DFT results

Calculations on a near-interface Si dangling-bond defect backed by one N and two C at nitrided SiO$_{2}$ on 4H-SiC(11-20) (0.6 Å into the 4H-SiC from interface 1, total charge +1, reaction: Si-H + H in a bond of the channel → bare Si + H2) with HISS (remark: one path at one site in one model; the bonds that change differ from those named; the same calculation in HSE06 missed its lab check) yield an energy of the initial state relative to the neutral dangling bond alone, H2 in the gas and a hole at the valence edge of 4H-SiC of -1.69 eV, an energy of the transition state relative to the neutral dangling bond alone, H2 in the gas and a hole at the valence edge of 4H-SiC of -0.76 eV and an energy of the final state relative to the neutral dangling bond alone, H2 in the gas and a hole at the valence edge of 4H-SiC of -1.84 eV.